DFT results

1. decomposition of surface-bound CHCC to surface-bound CH and C2 on silicon-terminated NbSi2(10-12): r2SCAN+rVV10//rev-vdW-DF2 (remark: not checked against measurements; the surface itself rearranges) ΔEr (each adsorbed species calculated separately) 0.39 eV
2. Al(C4H5O6)(H2O)4²⁺ (aq), octahedral, singlet, ligand bound by 1 alcohol OH and 1 carboxyl O, protonated at alcohol O, carboxyl O and coordinated alcohol O; ligand, in any protonation state: L-tartrate: ωB97M-V/SMD//B3LYP-D4 with no outer waters IAO partial charge of Al 1.53 e, intrinsic atomic orbital charge on the L-tartrate ligand -0.38 e, average IAO charge per water ligand 0.21 e, highest IAO charge on any H atom 0.462 e
3. α-Al2O3 (R-3c), C_{Al}–V_{Al} center, q = -2, point group C3: PBEsol at r2SCAN's lattice ⟨d(C–O)⟩ over 3 O neighbors of the defect C 1.292 Å
4. Nb4N3 (I4/mmm), Al on Nb's site, the lowest of the inequivalent sites, rich limits set by the pure elements or spontaneous vacancies, ignoring other compounds: RPBE on r2SCAN geometries (remark: not checked against measurements) Al impurity formation energy in the Nb-rich limit, referenced to bulk Al 0.76 eV, Al impurity formation energy in the N-rich limit, referenced to bulk Al -0.61 eV
5. gaseous CoCl(CO)4: r2SCAN-D4//PBE0-D3(BJ) (remark: a ground state's spin is unsure) singlet → triplet spin-state energy ΔE 79.0 kJ/mol
6. Al5Mo (R-3c), Al vacancy, the 12c Al site: r2SCAN + defect scattering theory (remark: not checked against measurements) orientationally averaged specific residual resistivity (dilute limit) 11.3 μΩ cm per at.%, a-axis residual resistivity per atomic percent in the dilute limit 11.3 μΩ cm per at.%, residual resistivity increase per at.% of defects along [001], dilute limit 11.2 μΩ cm per at.%
7. bare Ru(0001), reaction C5H14NSi* + H2 → SiMe3(NMe2) + H* at a full inhibitor layer of (dimethylamino)trimethylsilane (bound by SiMe3(NMe2) → SiC5H14N* + ½ H2; 1.9 per nm²), 1.57 nm² cell: RPBE//r2SCAN+rVV10 (remark: r2SCAN+rVV10 missed its lab check on layers' densities and losses; a barrierless path may exist) transition-state energy relative to the separated reactants 0.29 eV, largest barrier from any local minimum along the path 0.90 eV
8. reaction Ti(N(CH3)2)2(NH3)Cl* → Ti(N(CH3)2)2(HCl)(NH2)* on N/Ti-terminated TiN(100): r2SCAN+rVV10//rev-vdW-DF2 (remark: this method puts whole depositions too far uphill) ΔEr (each adsorbed species calculated separately) 1.77 eV
9. baddeleyite-type HfO2, H_{i}–H_{i} center, μ_tot(q = -1) = 1 μB, μ_tot(q = -2) = 0 μB, q = -1 in a metastable atomic configuration: HISS (remark: one charge is never the lowest (negative U); it has rearranged away from the named sites; the pair isn't bound at some charges; this method missed its lab check) ε(2-/-) − Ev 3.42 eV, Ec − ε(2-/-) 3.16 eV
10. 2×1-reconstructed Si(100) with both atoms of each dimer terminated by one H apiece, reaction Si-H* + BuPO3H2 → Si-O2P(OH)Bu* + H2 (BuPO3H2 = butylphosphonic acid), 1.18 nm² slab cell, gas phase at 10 Pa: transition-state theory on HSE06-D3(BJ)//r2SCAN+rVV10 (remark: r2SCAN+rVV10 missed its lab check on sticking probabilities) lg(r_net / s⁻¹) per site, competing pathways excluded, T = 150 °C -3.3, lg(r_net / s⁻¹) per site, competing pathways excluded, T = 250 °C -3.3, lg(r_net / s⁻¹) per site, competing pathways excluded, T = 350 °C -3.2, lg(r_net / s⁻¹) per site, competing pathways excluded, T = 450 °C -3.1
11. H interstitial in 3:1:1 (In:Ga:Zn) amorphous In-Ga-Zn oxide, per-site values, averaged: HSE06 (remark: a learned potential made the glass; not checked against measurements; leaves out levels buried in the valence band, so may be too shallow; some of its traps are shallow in r2SCAN, and may ionise in a larger cell) filled Kohn-Sham defect level relative to the conduction band minimum (charge -1, as a hydroxyl beside two trapped electrons) -0.71 eV
12. Ta in place of Hf at the 180° domain wall on (010) in polar orthorhombic (Pca21) Hf0.5Zr0.5O2, with the tetragonal pattern kept and the polar layers in register, cations ordered in planes that alternate along c, charge +1, defect at (0, 0, 0) of the non-polar parent's cell, one defect per 53 Å² of wall, wall moving with oxygen staying in its cation tetrahedron: r2SCAN on r2SCAN+rVV10 geometries (remark: not checked against measurements; uncorrected for its images' field, which can attract the wall) ΔE‡ of the domain-wall step through the defect, easier direction 0.285 eV, energy barrier for the domain wall to step through the defect in the harder direction 0.344 eV, overall migration barrier of the domain wall past the defect in the easier direction 0.356 eV, Ea for domain-wall motion past the defect (overall, hard direction) 0.356 eV
13. amorphous In-Ga-Zn oxide (In:Ga:Zn = 4:2:3), Zn atom (bonded to 4 O; 4.00 Å from the defect) at an O vacancy holding one H (charge -1; as H on metal; the missing O was bonded to 3 In and 1 Zn; nearest metals In at 1.9 Å, In at 2.2 Å, In at 2.2 Å, In at 2.4 Å and Zn at 2.9 Å): LAK on r2SCAN geometries (remark: such values missed their lab check; a learned potential made the glass; it may ionize in a larger cell; metals trap two of the electrons, and in HSE06 such forms are almost never as stable as charge +1; the sign means little, as η is near 1) ⁶⁷Zn quadrupolar coupling constant C_Q -18.1 MHz
14. Mo adatom on free-standing monovacancy graphene (one C atom missing), adsorption site, 71-atom periodic sheet: r2SCAN+rVV10 work function on the adatom side of the sheet 3.61 eV
15. cubic NiSi2 (Fm-3m), point defect V_{Si}: PBEsol + transition-state theory with r2SCAN vibrations (remark: the same calculation in r2SCAN missed its lab check on diffusion in compounds) lg D of the migrating defect, D in cm² s⁻¹, 300 °C -12.4
16. gaseous Mo(NtBu)2(OH), name: bis(tert-butylimido)(hydroxo)molybdenum: ωB97X-D3(BJ) zero point energy (ZPE) 7.284 eV
17. the reaction CH3C(CH2)(CH3)N* → CH3C(CH2)CH3* + N* on Mo(111): RPBE//rev-vdW-DF2 forward barrier Ea,fwd, referenced to the adsorbed reactant 0.36 eV
18. Cl substituting for Sc at the coincidence interface of Al3Sc(111) with Ru(0001), substituting for Sc 1.3 Å from the interface plane, one solute atom per 0.87 nm², matched at 3:13 surface cells, rotated by 16.1°, Ru strained by 2.7% and 2.7%: r²SCAN (remark: not checked against measurements; an idealized interface, with no sites tried inside the Ru; the solute relaxes over 1 Å off that site) segregation energy relative to a substitutional site in bulk Al3Sc (negative = favorable segregation) -0.42 eV
19. the aqueous cleavage of the In-Sb bond of In(OH)2(H2O)-SbH2 (a cluster model of InSb) by water, 3 further explicit waters, in pure water, hydrolysis: ωB97M-V/SMD//B3LYP-D4 (remark: this method missed its lab check; the metal has fewer neighbors than in many solids, so may react far more easily than its film; the metal may hold too few waters; ωB97M-V's barriers on metals are below measured ones) ΔE‡_elec(gas) contribution to ΔG‡ (25 °C) 194.4 kJ/mol, solvation part of ΔG_act (continuum model, T = 25 °C) -44.2 kJ/mol, ZPE part of the Gibbs barrier (25 °C) -20.1 kJ/mol, thermal enthalpy contribution to ΔG‡ at 25 °C 0.0 kJ/mol, entropic barrier −TΔS‡ at 25 °C -0.3 kJ/mol
20. the gas-phase reaction IrCl2 → IrCl + Cl: CCSD(T)//PBE0-D3(BJ) (remark: not checked against measurements; spin-orbit coupling is treated only roughly) DH_298 (bond dissociation enthalpy) 389.5 kJ/mol
21. gaseous Y(EtCp)2⁻, singlet, anion of: bis(ethylcyclopentadienyl)yttrium: ωB97X-D3(BJ) zero point energy (ZPE) 7.642 eV
22. gaseous Co(tBu-dad), name: (1,4-di-tert-butyl-1,4-diazabutadiene)cobalt: ωB97M-V//ωB97X-D3(BJ) (remark: not checked against measurements; a ground state's spin is unsure; not a one-electron transition, so may not be a spectrum's first strong band) vertical electron affinity EA_v 0.50 eV
23. In-Zn-O in the amorphous phase (In:Zn at. ratio 2:1), In atom (neighbours O at 2.08, 2.14, 2.15, 2.16, 2.19 and 2.54 Å; nearest metal In at 3.07 Å; 5.44 Å from the defect) at an O vacancy (charge +1; the missing O was bonded to 4 In; nearest metals In at 2.0 Å, In at 2.3 Å, In at 2.4 Å, In at 2.8 Å and Zn at 3.7 Å): HSE06 on r2SCAN geometries (remark: not checked against measurements; a learned potential made the glass; the structure isn't a minimum in HSE06; it may ionize in a larger cell; this method's Ga and In couplings were 30 to 70% too small in two measured radicals; the isotropic part lacks core polarization; this form is never the stable one in HSE06) isotropic hyperfine constant A_iso of ¹¹⁵In 59.1 MHz, smallest-magnitude principal value of the ¹¹⁵In hyperfine tensor 57.0 MHz, principal value of A(¹¹⁵In) with the second-largest magnitude 57.2 MHz, largest-magnitude principal value of the ¹¹⁵In hyperfine tensor 63.1 MHz
24. reaction Ir(MeCp)(chd)* + H* → Ir(chd)* + MeCpH* on Ir(211), MeCpH: 1-methylcyclopentadiene, chd: 1,3-cyclohexadiene: optB88-vdW//rev-vdW-DF2 (remark: this method puts whole depositions too far uphill) ΔEr (each adsorbed species calculated separately) -1.16 eV
25. surface reaction CH2CH_ads → CH2_ads + CH_ads on C54 TiSi2(111), Si termination: harmonic transition-state theory on rev-vdW-DF2 (remark: this method missed its lab check on barriers) log10 kf(200 °C) in s⁻¹ 2.4, log10 kf(300 °C) in s⁻¹ 4.3, log10 kf(400 °C) in s⁻¹ 5.6, log₁₀(k_−1/s⁻¹), reverse step, per site with θ = 1 for each reacting adsorbate, T = 300 °C 5.4
26. vitreous SiO2, reaction Si-O + H2O → Si-OH + H-O of one molecule with one Si-O bond, one representative site, d(Si–O) = 1.62 Å, ∠Si–O–Si = 128°, attacked Si bound to 4 O, leaving O to 2 Si: PBE0-D3(BJ) on r2SCAN+rVV10 geometries (remark: not checked against measurements; a learned potential made the glass) pre-reactive complex energy relative to the separated reactants (free molecule and empty glass) -0.26 eV
27. In-Zn-O in the amorphous phase (In:Zn at. ratio 1:5), In atom (bonded to 5 O; 2.88 Å from the defect) at an O vacancy holding two H (charge +2; as one H on metal and a hydroxyl; the missing O was bonded to 3 In; nearest metals In at 2.1 Å, In at 2.2 Å, In at 2.9 Å, Zn at 3.5 Å and In at 3.6 Å): r²SCAN (remark: not checked against measurements; a learned potential made the glass; without the cell's charged background, about 0.2 eV higher per unit of positive charge; with the core hole its sign may differ) initial-state indium 1s core-electron binding energy minus its mean value in the film without defects 0.13 eV, ΔEB(In 1s, initial state) with respect to the same site in the defect-free cell 0.19 eV
28. CF2 on clean MgO(100), 0.71 intact molecules per nm²: HSE06-D3//r2SCAN+rVV10 (remark: not checked against measurements; at best metastable, as a reacted form is lower in r2SCAN+rVV10) E_ads (negative for stable adsorption) -1.72 eV
29. dissociative electron ionisation of an isolated SbBr2 molecule into SbBr⁺, atomic bromine and 2 outgoing electrons: PBE0-D3(BJ)//ωB97X-D3(BJ) (remark: not checked against measurements) thermochemical reaction threshold ΔE(0 K) 10.98 eV
30. Ni3Al (Pm-3m), C trapped at a vacancy of Ni, C next to 5 Ni, including the vacancy's formation, C taken from CH4 with release of H2, removed Ni referred to the pure element: r²SCAN (remark: not checked against measurements; run without spin, though r2SCAN would give the crystal moments) solution energy E_sol excluding zero-point energy 2.48 eV, zero-point-corrected energy of solution ΔE_sol 1.93 eV
31. the hcp Ru(0001) / 4 atomic planes of fcc Rh(111) / hcp Ru(0001) junction, listed from the bottom up, strained by up to 0.4%, close-packed rows parallel: r²SCAN (remark: this method missed its lab check; an idealized interface; it has moments that may be an artifact) work of adhesion Wad at the Rh/upper Ru interface 5.12 J m-2
32. the gas-phase reaction GeMe3(vinyl) → GeMe3 + vinyl: a collision-limit estimate on ωB97M(2)//PBE0-D3(BJ) (remark: not checked against measurements) upper limit of log10 k∞ (k∞ in s⁻¹) at 200 °C -22.5, upper limit of log10 k∞ (k∞ in s⁻¹) at 300 °C -15.2, upper limit of log10 k∞ (k∞ in s⁻¹) at 400 °C -10.2